| Formula | System | Method | Remark | Longest Cl-Si bond length in the adsorbate [Å] | d_Si–H of the adsorbed species [Å] |
|---|---|---|---|---|---|
| SiH2Cl2* on CO-precovered Si-terminated t-WSi2(112) (9.6 CO per nm²) | lateral cell area: 1.24 nm² | rev-vdW-DF2 | the surface itself rearranges; the layer rearranges into a lower form than its reference; the layer has a lower arrangement that the search missed; the search may have missed a lower arrangement of the layer; may include a further rebuilding of the surface; the layer is metastable | 2.07 | 1.48 |